Simulation summary

r2SCAN meta-GGA predicts that CsRbBi<sub>2</sub>S<sub>4</sub> (100) (space group C2) (19.6 Å slab) has an ionisation energy of 4.9 eV.
HSE06 hybrid DFT gives FeAsSe (010) (space group P2<sub>1</sub>/c) (8.7 Å slab) an ionisation energy of 4.6 eV.
DFT-LDA gives LiCaAs (001) (space group Pnma) (15.7 Å slab) an ionisation energy of 2.9 eV.
HSE06 hybrid DFT gives α-Zr<sub>2</sub>N<sub>2</sub>S (11-20) (3.6 Å slab) an ionisation energy of 5.2 eV.
HISS gives the (110) surface of SrGeF6 (space group Fm-3m) (8.9 Å film) an ionisation energy of 10.3 eV.
r2SCAN meta-GGA gives In<sub>2</sub>S<sub>2</sub>Se (001) (space group C2/c) (6.0 Å slab) an ionisation energy of 6.0 eV.
r2SCAN+rVV10 gives a two-dimensional crystal of Mg<sub>2</sub>SeI<sub>2</sub> (space group R-3m) (2 layers thick) an ionisation energy of 6.4 eV.
MVS predicts that a sheet of CoCl3 (space group R-3) (3 layers) has an ionisation energy of 7.3 eV.
DFT (PBEsol) predicts that Ba<sub>2</sub>TiS<sub>3</sub>Se (010) (space group Immm) (9.8 Å slab) has an ionisation energy of 4.4 eV.
HSE06 hybrid DFT gives Pb<sub>2</sub>Sn<sub>2</sub>S<sub>3</sub>Se (110) (space group P4mm) (14.7 Å slab) an ionisation energy of 4.2 eV.
r2SCAN meta-GGA predicts that KScSe<sub>2</sub> (11-20) (space group R-3m) (3.9 Å slab) has an ionisation energy of 5.4 eV.
DFT-LDA gives the (110) surface of NaCdAs (space group F-43m) (4.6 Å film) an ionisation energy of 3.5 eV.
HSE06 hybrid DFT predicts that RbO<sub>3</sub> (010) (space group P2<sub>1</sub>/c) (11.3 Å slab) (remark: doubtful: this k-mesh is coarse for a metal) has an ionisation energy of 4.6 eV.
DFT (PBEsol) gives a (010) thin film of YAlO<sub>3</sub> (thickness: approx. 11 Å, indexing: ordered cell, substitution: S for outermost O) an ionisation energy of 6.3 eV.
HSE12 predicts that the (110) surface of Cs5AuBr4 (space group I4/mmm) (14.4 Å film) has an ionisation energy of 5.0 eV.
DFT (PBEsol) gives CoTiRhSe<sub>4</sub> (010) (space group Cm) (7.0 Å slab) an ionisation energy of 5.0 eV.